Q: What does transition-state theory on HSE06-D3(BJ)//r²SCAN+rVV10 with a CCSD(T) cluster correction give for the reaction SiH2Cl2(g) → SiH2Cl* + Cl* (dissociative adsorption) at two bonded surface atoms (bare Ge and bare Ge) on H/Si(110) surface, H-covered everywhere but the reaction site (1.25 nm² cell) (remark: r2SCAN+rVV10 missed its lab check on barriers)?
A: The log10 of the rate constant of crossing the barrier in s⁻¹ (from the adsorbed state, 800 °C) is 9.5 and the log10 of the rate constant of crossing the barrier in s⁻¹ (from the adsorbed state, 1000 °C) is 9.8.

Task: estimate the transition-state theory on RPBE//r²SCAN+rVV10 result for the reaction HfCl3* → HfCl2* + Cl* (further dissociation; following HfCl4 → HfCl3* + Cl*; the grafted Hf is bonded to two Ge of the surface) on uncovered Ge(100)-p(2×2) with buckled surface dimers (1.28 nm² cell) (remark: not checked against measurements).
Answer: log10 of the rate constant of crossing the barrier in s⁻¹ (100 °C) -7.9, log10 of the rate constant of crossing the barrier in s⁻¹ (200 °C) -3.5, log10 of the rate constant of crossing the barrier in s⁻¹ (300 °C) -0.6 and log10 of the rate constant of crossing the barrier in s⁻¹ (400 °C) 1.4

Task: estimate the transition-state theory on RPBE//r²SCAN+rVV10 result for the etch step (*Si)Ge(OH)3 → *Si(OH) + Ge(OH)2(g) (Ge(OH)2 leaving) on Si(111):H with one H per top Si (1.15 nm² cell) (remark: r2SCAN+rVV10 missed its lab check on barriers).
Answer: log10 of the rate constant of crossing the barrier in s⁻¹ (25 °C) -4.4, log10 of the rate constant of crossing the barrier in s⁻¹ (250 °C) 2.8 and log10 of the rate constant of crossing the barrier in s⁻¹ (600 °C) 6.6

Task: estimate the transition-state theory on r²SCAN+rVV10 result for the etch step *WO2 + *F → WO2F(g) (the W is an adatom, and takes F from the terrace) on W(110) with a terrace F coverage of 0.9 nm⁻² (1.13 nm² cell) (remark: not checked against measurements; a higher saddle may lie on the way; the products lie above the transition state).
Answer: log10 of the rate constant of crossing the barrier in s⁻¹ (25 °C) -2.6, log10 of the rate constant of crossing the barrier in s⁻¹ (250 °C) 3.9 and log10 of the rate constant of crossing the barrier in s⁻¹ (600 °C) 7.4

Task: estimate the transition-state theory on ωB97M-V//r²SCAN+rVV10 result for the reaction CH3* → CH2* + H* (decomposition of an adsorbed fragment; the group's H moves to a surface Si atom that is two bonds from its site) at two neighbouring top atoms (Si-CH3 and bare Si) on otherwise H-terminated 4H-SiC(0001) (0.98 nm² cell) (remark: r2SCAN+rVV10 missed its lab check on barriers).
Answer: log10 of the rate constant of crossing the barrier in s⁻¹ (1100 °C) 7.9, log10 of the rate constant of crossing the barrier in s⁻¹ (1350 °C) 8.7 and log10 of the rate constant of crossing the barrier in s⁻¹ (1600 °C) 9.3

Q: What does transition-state theory on r²SCAN+rVV10 give for the etch step (*NH)2(*O)SiF + HF(g) + H2O(g) → (*NH)(*O)SiF2···*NH2 + H2O(g) (HF adding across the Si-N back bond, with H2O as the proton's relay; NH in place of two of the site's O neighbours) on hydroxylated (101) surface of α-cristobalite SiO2 with 4.9 single silanol groups nm⁻² (1.63 nm² cell) (remark: this method missed its lab check on barriers)?
A: The log10 of the rate constant of crossing the barrier in s⁻¹ (from the adsorbed state, 25 °C) is -2.2, the log10 of the rate constant of crossing the barrier in s⁻¹ (from the adsorbed state, 250 °C) is 3.7 and the log10 of the rate constant of crossing the barrier in s⁻¹ (from the adsorbed state, 600 °C) is 6.8.

Task: estimate the transition-state theory on rev-vdW-DF2//r²SCAN+rVV10 result for the reaction O-H* + O-TiCl3* → (O)2TiCl2* + HCl (later ligand exchange; following O-H* + TiCl4 → O-TiCl3* + HCl; the grafted Ti is bonded to one O and two OH of the surface) on hydroxyl-terminated α-Al2O3(0001), 15.3 bridging OH per nm² (1.37 nm² cell) (remark: r2SCAN+rVV10 missed its lab check on barriers; the products lie above the transition state).
Answer: log10 of the rate constant of crossing the barrier in s⁻¹ (100 °C) 1.2, log10 of the rate constant of crossing the barrier in s⁻¹ (200 °C) 3.6, log10 of the rate constant of crossing the barrier in s⁻¹ (300 °C) 5.3 and log10 of the rate constant of crossing the barrier in s⁻¹ (400 °C) 6.4

Q: What does transition-state theory on r²SCAN+rVV10 give for the reaction AsH2C(CH3)3(g) → AsHC(CH3)3* + H* (dissociative adsorption; AsHC(CH3)3 goes to the Ga atom and H to the As atom) at a threefold atom at the trench's edge and the dimer atom that it bears (bare Ga and bare As) on clean GaAs(001) β2(2×4) (2.55 nm² cell) (remark: this method missed its lab check on barriers)?
A: The log10 of the rate constant of crossing the barrier in s⁻¹ (from the adsorbed state, 400 °C) is 5.3, the log10 of the rate constant of crossing the barrier in s⁻¹ (from the adsorbed state, 550 °C) is 6.7 and the log10 of the rate constant of crossing the barrier in s⁻¹ (from the adsorbed state, 700 °C) is 7.7.